AuAsO4 (space group C2/c, no. 15) by r2SCAN → hole mass (harmonic mean over directions) 2.336 m_e, shear modulus (Hill average) 15.67 GPa, Young's modulus (Hill average) 39.73 GPa, Poisson's ratio (Hill average) 0.268, longitudinal speed of sound in a polycrystal 2.854 km/s, transverse speed of sound in a polycrystal 1.608 km/s
Ca3HfSn2N6 (space group C2/m, no. 12) by MS0 → hole mass (harmonic mean over directions) 0.538 m_e, energy of mixing from CaHfN2 and CaSnN2 in the R-3m structure 48.82 meV/atom
Cd3HgSeS3 (space group Amm2, no. 38) by PBEsol (remark: doubtful: the gap is so narrow that the bands may be inverted) → hole mass (harmonic mean over directions) 0.110 m_e
sanmartinite (zinc tungstate) by r2SCAN (remark: doubtful) → hole mass (harmonic mean over directions) 1.617 m_e
HfSn2S5Se (space group Cm, no. 8) by HSE06+D3 (remark: doubtful) → hole mass (harmonic mean over directions) 0.534 m_e
Sb2STe2 (space group R-3m, no. 166), two-dimensional crystal, 2-layer by TM → hole mass (harmonic mean over directions) 0.374 m_e
SrZn2F6 (space group P-31m, no. 162) by r²SCAN+D3(BJ)-ATM (remark: doubtful) → hole mass (harmonic mean over directions) 5.076 m_e
CdMgZn4O6 (space group Cm, no. 8) by LDA → hole mass (harmonic mean over directions) 0.467 m_e
Y2PbTe4 (space group C2/m, no. 12) by BEEF-vdW → hole mass (harmonic mean over directions) 0.514 m_e
Mg2HgZnSe2S2 (space group C2, no. 5) by HSE06 → hole mass (harmonic mean over directions) 0.435 m_e, energy of mixing from Mg2HgZnSe4 and Mg2HgZnS4 in the I-42m structure 4.017 meV/atom
CsRbSr2Sb2 (space group P4mm, no. 99) by AK13 → hole mass (harmonic mean over directions) 1.401 m_e
ScBi2Se3SCl (space group Cm) by PBEsol → hole mass (harmonic mean over directions) 0.543 m_e, energy of mixing from ScBi2S4Cl and ScBi2Se4Cl in the C2/m structure -0.874 meV/atom
PbCl3 (space group Fm-3m, no. 225) by GLLB-SC → hole mass (harmonic mean over directions) 0.625 m_e
Al2Si2O7 (space group P2_1/c, no. 14) by PBEsol (remark: doubtful) → hole mass (harmonic mean over directions) 3.003 m_e
BeCd4Se2S3 (space group C2, no. 5) by mTASK → hole mass (harmonic mean over directions) 0.449 m_e
Pb2CdSTe2 (space group P-3m1, no. 164) by PBEsol (remark: doubtful: the gap is so narrow that the bands may be inverted) → hole mass (harmonic mean over directions) 0.425 m_e
CsLiSeO4 (space group F-43m, no. 216) by TM (remark: doubtful) → hole mass (harmonic mean over directions) 2.885 m_e
ScSbO4 (space group P2_1/c, no. 14) by r2SCAN → hole mass (harmonic mean over directions) 1.833 m_e
SnSeS (space group Pc, no. 7) by rev-vdW-DF2 → hole mass (harmonic mean over directions) 0.428 m_e
InSbSe3 (space group Cmc2_1, no. 36), two-dimensional crystal, 1-layer slab by SCAN → hole mass (harmonic mean over directions) 0.324 m_e
NaLi7O8 (space group Imm2, no. 44) by r2SCAN → hole mass (harmonic mean over directions) 3.450 m_e, energy of mixing from LiO and NaO in the P42/mnm structure 14.16 meV/atom
In2Al5GaP6Sb2 (space group Pm, no. 6) by r2SCAN → hole mass (harmonic mean over directions) 0.243 m_e, energy of mixing from InAl3P3Sb and InGa3P3Sb in the R3m structure -13.03 meV/atom
scandium vanadate (space group Cmcm, no. 63) by r2SCAN (remark: doubtful) → hole mass (harmonic mean over directions) 1.998 m_e
Cd2Ge2P3As (space group C2, no. 5) by r2SCAN → hole mass (harmonic mean over directions) 0.155 m_e, shear modulus (Hill average) 36.93 GPa, Young's modulus (Hill average) 94.42 GPa, Poisson's ratio (Hill average) 0.278, longitudinal speed of sound in a polycrystal 4.991 km/s, transverse speed of sound in a polycrystal 2.766 km/s